Calculated properties

PdCu3 on SiGe(001) / r2SCAN with HSE06 band edges (remark: this method failed its lab check) / electron barrier: 0.75 eV / hole barrier: 0.29 eV
RhSn2/AlN(0001) contact / r2SCAN with HSE06 band edges (remark: this method failed its lab check) / electron barrier: 2.39 eV / hole barrier: 3.22 eV
Ir(111)/polar orthorhombic hafnia-structured ZrO2(100) interface / r2SCAN+rVV10 with HSE06 band edges / electron barrier: 2.28 eV
HfAl3/GaN(000-1) contact / r2SCAN with HSE06 band edges (remark: this method failed its lab check) / electron barrier: 0.42 eV / hole barrier: 2.73 eV
NiAl(110)/SnO2(100) interface / r2SCAN+rVV10 with HSE06 band edges (remark: the interface didn't stay intact) / electron barrier: -0.77 eV
Pm-3m MgPd(110) on Cmcm SnSe(010) / r2SCAN+rVV10 with HSE06 band edges (remark: this method failed a lab check: a barrier's change between two metals on one substrate) / electron barrier: 0.06 eV / hole barrier: 0.43 eV
monolayer GeSe supported on Pt(110) / r2SCAN+rVV10 with HSE06 band edges (remark: the sheet didn't stay whole; this method failed a lab check: a barrier's change between two contacts, against spectra) / electron barrier: 0.893 eV / hole barrier: 0.977 eV
Os(0001)/corundum-structured Al2O3(0001) interface / r2SCAN+rVV10 with HSE06 band edges / electron barrier: 5.90 eV
Pt3Te4 on GaN(0001) / r2SCAN with HSE06 band edges (remark: this method failed its lab check) / electron barrier: 1.04 eV / hole barrier: 2.11 eV
PtAl2 on AlGaAs2(110) / r2SCAN with HSE06 band edges (remark: this method failed its lab check) / electron barrier: 0.90 eV / hole barrier: 0.84 eV
hexagonal C(0001) on top of CuCl(110) / r2SCAN+rVV10 with HSE06 band edges (remark: this method failed a lab check: a barrier's change between two metals on one substrate) / electron barrier: 0.97 eV / hole barrier: 1.39 eV
Sc/Cd2SeTe(001) contact / r2SCAN with HSE06 band edges (remark: this method failed a lab check: a barrier's change between two contacts on one III–V crystal; this method failed a lab check: a barrier's change between two nitrides or other such compounds on Si or Ge) / electron barrier: -0.37 eV / hole barrier: 1.47 eV
LaBi(100) on top of Mg2SiO4(100) / r2SCAN+rVV10 with HSE06 band edges (remark: this method failed a lab check: a barrier's change between two metals on one substrate) / electron barrier: 2.51 eV / hole barrier: 4.27 eV
Ni3Si/Si(100) contact, with H segregated at the interface / r2SCAN with HSE06 band edges (remark: this method failed its lab check) / electron barrier: 0.57 eV / hole barrier: 0.55 eV
CaBi2/AlGaAs2(001) contact / r2SCAN with HSE06 band edges (remark: this method failed its lab check) / electron barrier: 1.06 eV / hole barrier: 0.68 eV
NiTe2(0001) on top of CrCl3(0001) / r2SCAN+rVV10 with HSE06 band edges (remark: this method failed a lab check: a barrier's change between two metals on one substrate) / electron barrier: 0.65 eV / hole barrier: 3.26 eV